Calculated properties

Crystal & Symmetry & Case & Method & Remark & Result \\
\hline
silicon-rich hydrogenated amorphous silicon nitride (SiN:H) with 13% H (modelled as Si52N56H16) & - & one triplet O2 molecule, at one cell's lowest site, centred 2.04 Å from the nearest atom of the undisturbed glass, closest contact O to H 2.13 Å & r2SCAN+rVV10 & not checked against measurements; the glass is a bond-switching model; the search can miss sites where the gas takes an electron or reacts & solution energy (from the free gas, negative if bound) 0.05 eV; zero-point correction to the solution energy 0.04 eV \\
ordered Hf$_{0.5}$Zr$_{0.5}$O$_2$ & P-1, #2 & substitutional Ce impurity at the Zr site (CeZr), an ordered alloy & r2SCAN & - & Bader charge of the Ce atom (defect charge 0) 2.41 e; Bader charge of the Ce atom (defect charge -1) 2.13 e \\
4H-SiC & P63mc & As on Si's site next to S on C's site, in its lowest form at each charge & HSE06 & the pair may not be bound; not checked against measurements & change in formation energy at a hydrostatic volume change of -1.5% (charge +3, Fermi level at the valence band top) 258 meV; change in formation energy at a hydrostatic volume change of +1.5% (charge +3, Fermi level at the valence band top) -252 meV; change in formation energy at -2% biaxial strain in the (001) plane (charge +3, Fermi level at the valence band top) 892 meV; change in formation energy at +2% biaxial strain in the (001) plane (charge +3, Fermi level at the valence band top) -341 meV; change in formation energy at -1% strain under uniaxial stress along [100] in the most favourable orientation (charge +3, Fermi level at the valence band top) 327 meV; change in formation energy at +1% strain under uniaxial stress along [100] in the most favourable orientation (charge +3, Fermi level at the valence band top) -19 meV \\
regular Si–O bond near the a-HfO$_2$/a-SiO$_2$ interface (model 2) & - & 0.7 Å into the amorphous SiO2 from interface 1, total charge 0, reaction: Si-O + H2 → Si-H + H-O & RPBE & one path at one site in one model; an end point may not be fully relaxed; may include a change elsewhere in the stack; not checked against measurements & energy of the initial state relative to the neutral site alone and H2 in the gas 0.08 eV; energy of the transition state relative to the neutral site alone and H2 in the gas 2.86 eV; energy of the final state relative to the neutral site alone and H2 in the gas 2.24 eV \\
F-43m AlSb containing 5.4×10²⁰ cm⁻³ of Te_Sb defects (3.12% of Sb sites) & - & periodic array of neutral dopants, at the undoped r2SCAN+rVV10 lattice, no spin-orbit coupling & TASK on r2SCAN geometries & the same calculation in HSE06 missed its lab check & optical effective mass (undoped host with as many electrons in rigid bands) 0.404 m_e; unscreened plasma energy (undoped host with as many electrons in rigid bands) 1.35 eV \\
amorphous SiO2 with 4.1 OH per nm² & - & band of the Si-O stretch of OH bonded to Si (mixed with the motion of the slab's own bonds; the lower in wavenumber of 2 such; 4 modes per cell) at the reacting site before the step O-H* + O-Ru(C5H5)* → (O)2Ru* + CpH (earlier: RuCp2 binds at O-H and loses Cp as CpH), 1.5 nm² cell & PBEsol & such values missed their lab check in r2SCAN+rVV10; one small patch, and a learned potential made the glass & harmonic wavenumber (intensity-weighted mean) 910 cm-1 \\
Si(111) with a full layer of Cl, one on each top Si atom & - & etch step H(g) → H (on the site's own Si), with the surface's Si-Si (the named bond) parted (the first reaction of H• near the Si-Si back bond of (*Si)2SiCl2; once the site has reacted with 1 Cl2), 1.15 nm² cell & rev-vdW-DF2//r2SCAN+rVV10 & r2SCAN+rVV10 missed its lab check on barriers; an adsorbed atom starts beneath the surface; another bond may react more easily; includes the strain of a crowded layer; semilocal DFT tends to lower or remove radicals' barriers & reverse barrier 2.40 eV \\
bare Al(111) surface & - & ordered monolayer of the sulfonic acid C12H26O3S (R-SO3H → RSO3* + ½ H2, R = dodecyl), 3.63 molecules per nm², 1 per cell & rev-vdW-DF2 & not checked against measurements; a thicker slab binds a little more weakly & reaction energy per molecule (from the uncoated surface and the gas, negative if favourable) -3.06 eV; reaction energy per area (from the uncoated surface and the gas, negative if favourable) -11.1 eV/nm² \\
O vacancy near the Al$_2$O$_3$/cation-terminated In$_{0.5}$Ga$_{0.5}$As(001) interface & - & 5.8 Å into the amorphous Al2O3 from interface 1, the upper cation-terminated (001) face of In0.5Ga0.5As against Al2O3, total charge 0, reaction: the O vacancy + H2 → 2 H on its cations & r2SCAN + transition-state theory with a kT/h prefactor & one path at one site in one model; the H2 is bound to the site; not checked against measurements & log10 of the zero-point-corrected reverse rate per second (at 125 °C) -11.8; log10 of the zero-point-corrected reverse rate per second (at 400 °C) -1.4 \\
ruthenium metal & P6$_3$/mmc, #194 & palladium atoms randomly occupying ruthenium lattice sites, 3.1 per 100 lattice sites & LDA on PBEsol geometries & - & density of states at the Fermi level 0.88 states/(eV atom) \\
the reaction Mo(NH3)(PF3)5* → Mo(NH3)(PF3)4* + PF3* on Mo/N-terminated β-Mo2N(001) & - & - & optB88-vdW//rev-vdW-DF2 & this method puts whole depositions too far uphill & reaction energy (each species adsorbed separately) -1.74 eV \\
amorphous In-Zn oxide (In:Zn = 1:2) & - & In atom (bonded to 6 O; 2.82 Å from the defect) at interstitial H (charge -1; as a hydroxyl; nearest metals Zn at 2.3 Å, Zn at 2.4 Å, In at 2.8 Å, Zn at 3.0 Å and In at 3.0 Å) & LAK on r2SCAN geometries & such values missed their lab check, which had only other elements; a learned potential made the glass; it may ionize in a larger cell; metals trap two of the electrons, and in HSE06 such forms are almost never as stable as charge +1 & quadrupole coupling C_Q of ¹¹⁵In 187 MHz \\
formation of Cu(SiH$_3$)$_2$(acac) from Cu(acac) and Si$_2$H$_6$ via gas-phase oxidative addition & - & acac: acetylacetonate & ωB97M-V//ωB97X-D3(BJ) & this method missed its lab check on transition metals' reaction enthalpies; the bond is only partly broken in the product & reaction enthalpy at 298 K -82.0 kJ/mol; Gibbs energy of reaction at 100 °C and 1 bar -23.1 kJ/mol; Gibbs energy of reaction at 200 °C and 1 bar -6.5 kJ/mol; Gibbs energy of reaction at 300 °C and 1 bar 10.0 kJ/mol; Gibbs energy of reaction at 400 °C and 1 bar 26.5 kJ/mol \\
H interstitial in 4:1:1 (In:Ga:Sn) amorphous In-Ga-Sn oxide & - & mean over sites & r2SCAN + transition-state theory & a learned potential made the glass; not checked against measurements; in r2SCAN it would probably ionise first at most sites & log10 of the lowest-barrier hop's rate per second (charge -1, H moves among the metals, at 100 °C) 3.0; log10 of the lowest-barrier hop's rate per second (charge -1, H moves among the metals, at 250 °C) 5.9; log10 of the lowest-barrier hop's rate per second (charge -1, H moves among the metals, at 400 °C) 7.5 \\
amorphous multicomponent oxide with In, Ga and Zn cations in a mole ratio of 2:3:1 & - & O atom (bonded to 1 In and 2 Ga; 3.68 Å from the defect) at interstitial H (charge +1; as a hydroxyl; nearest metals Ga at 2.4 Å, Ga at 2.5 Å, Ga at 3.2 Å, Ga at 3.2 Å and In at 3.5 Å) & r2SCAN & not checked against measurements; a learned potential made the glass; includes a lasting rearrangement of the glass; without the cell's charged background, about 0.2 eV higher per unit of positive charge; with the core hole its sign may differ & initial-state O 1s binding-energy shift (relative to its element's mean in the defect-free film) -0.09 eV; initial-state O 1s binding-energy shift (relative to the same atom without the defect) 0.17 eV \\
In$_2$O$_3$:H (Ia-3, [H] = 4.8×10²⁰ cm⁻³, 1.04% of O sites) & - & periodic array of neutral dopants, at the undoped r2SCAN lattice, no spin-orbit coupling & LAK on r2SCAN geometries & the same calculation in HSE06 missed its lab check & Fermi level above the valence band edge 2.773 eV; rise of the absorption edge 0.865 eV; optical effective mass of the electrons 0.353 m_e; unscreened plasma energy 1.37 eV \\